We ran DFT (PBEsol) on Li₃MgIn₄ (P-4m2) and found that its cell volume per atom is 20.8 Å³/atom. We ran WC on alpha-alane (aluminum trihydride) (under an applied pressure of 20 GPa) and found that its electron effective mass m* is 0.33 m0. We ran HSE06 hybrid DFT on TaMo (C2/m) and found that its ΔHf is -0.19 eV per atom. We ran DFT-LDA on TaTi₂C₂ (P6₃/mmc) and found that its DOS within ~0.2 eV of EF is 0.642 states/eV per atom.